Q: What does MACE-MPA-0 (machine-learned potential) give for La₃BiIn₄O₁₂ in No. 6?
A: The isotropic shear modulus μ (Hill approximation) is 54.43 GPa, the VRH Young's modulus is 144.1 GPa, the highest zone-center phonon frequency of the computed cell is 558.1 cm-1, the E_mix (ref. BiInO₃ and LaInO₃, both Pnma) is 1.119 meV/atom, the Poisson's ratio from the Hill-averaged bulk and shear moduli is 0.324 and the longitudinal wave speed cL in a polycrystal is 5.318 km/s.

Q: What does SevenNet-l3i5 (machine-learned potential) give for Sc₃AgRh₂Ge₃ in No. 38?
A: The isotropic shear modulus μ (Hill approximation) is 39.17 GPa, the VRH Young's modulus is 106.3 GPa, the highest zone-center phonon frequency of the computed cell is 246.5 cm-1, the Poisson's ratio from the Hill-averaged bulk and shear moduli is 0.357, the longitudinal wave speed cL in a polycrystal is 4.999 km/s and the vt (polycrystal) is 2.354 km/s.

Task: estimate the PET-OMat-S+D3(BJ) (machine-learned potential) result for InSe₃ in No. 1.
Answer: isotropic shear modulus μ (Hill approximation) 10.27 GPa, VRH Young's modulus 26.54 GPa and Poisson's ratio from the Hill-averaged bulk and shear moduli 0.292

Q: What does MACE-MPA-0 (machine-learned potential) give for YZrBi in No. 129?
A: The isotropic shear modulus μ (Hill approximation) is 32.84 GPa, the VRH Young's modulus is 87.16 GPa, the elastic tensor component C11 is 106.6 GPa, the elastic tensor component C12 is 84.01 GPa, the elastic tensor component C13 is 58.45 GPa and the elastic tensor component C33 is 141.5 GPa.

Task: estimate the SevenNet-l3i5+D3(BJ) (machine-learned potential) result for SnHgSe₂ in No. 160.
Answer: isotropic shear modulus μ (Hill approximation) 4.91 GPa, VRH Young's modulus 13.87 GPa, elastic tensor component C11 35.78 GPa, elastic tensor component C12 21.36 GPa, elastic tensor component C13 19.36 GPa and elastic tensor component C33 45.96 GPa

Q: What does SevenNet-0 (machine-learned potential) give for SrAgTaS₄ in No. 11 (remark: doubtful: it relaxed to a cell whose proportions differ from the given one's by over 8%)?
A: The isotropic shear modulus μ (Hill approximation) is 5.02 GPa, the VRH Young's modulus is 13.24 GPa, the Poisson's ratio from the Hill-averaged bulk and shear moduli is 0.317, the longitudinal wave speed cL in a polycrystal is 2.094 km/s, the vt (polycrystal) is 1.083 km/s and the Debye temperature derived from elastic moduli is 118.9 K.

Task: estimate the PET-OMAD-S+D3(BJ) (machine-learned potential) result for In₃Ga₄P₇ in No. 160.
Answer: isotropic shear modulus μ (Hill approximation) 35.79 GPa, VRH Young's modulus 92.86 GPa, elastic tensor component C11 129.5 GPa, elastic tensor component C12 50.96 GPa, elastic tensor component C13 44.17 GPa and elastic tensor component C33 149.9 GPa

Q: What does PBE0-1/3 give for Ba6Au3SbAs2 in Immm?
A: The isotropic shear modulus μ (Hill approximation) is 22.23 GPa, the VRH Young's modulus is 55.30 GPa, the highest zone-center phonon frequency of the computed cell is 114.4 cm-1, the E_mix (ref. Ba₂AuSb and Ba₂AuAs, both Fm3̄m) is 0.758 meV/atom, the Poisson's ratio from the Hill-averaged bulk and shear moduli is 0.244 and the longitudinal wave speed cL in a polycrystal is 3.043 km/s.

Task: estimate the PET-OMat-S (machine-learned potential) result for WMo8 in I4/mmm.
Answer: isotropic shear modulus μ (Hill approximation) 114.8 GPa, VRH Young's modulus 298.9 GPa, elastic tensor component C11 443.1 GPa, elastic tensor component C12 156.9 GPa, elastic tensor component C13 156.4 GPa and elastic tensor component C33 443.4 GPa

Task: estimate the PET-OMat-S (machine-learned potential) result for PdPt₅Cu₄ in No. 10.
Answer: isotropic shear modulus μ (Hill approximation) 66.09 GPa, VRH Young's modulus 177.9 GPa, highest zone-center phonon frequency of the computed cell 246.2 cm-1, E_mix (ref. Pt₃Cu₂ and Pd₃Cu₂, both R3̄m) -20.36 meV/atom, Poisson's ratio from the Hill-averaged bulk and shear moduli 0.346 and longitudinal wave speed cL in a polycrystal 4.246 km/s

Task: estimate the MACE-MPA-0 (machine-learned potential) result for Sc2ZrCo3 in P4/mmm.
Answer: isotropic shear modulus μ (Hill approximation) 55.31 GPa, VRH Young's modulus 143.9 GPa, elastic tensor component C11 218.1 GPa, elastic tensor component C12 76.27 GPa, elastic tensor component C13 70.45 GPa and elastic tensor component C33 211.8 GPa

Task: estimate the PET-OMAD-S (machine-learned potential) result for HfSi₂ in No. 11.
Answer: isotropic shear modulus μ (Hill approximation) 90.48 GPa, VRH Young's modulus 221.1 GPa, Poisson's ratio from the Hill-averaged bulk and shear moduli 0.222, longitudinal wave speed cL in a polycrystal 5.569 km/s, vt (polycrystal) 3.329 km/s and Debye temperature derived from elastic moduli 436.1 K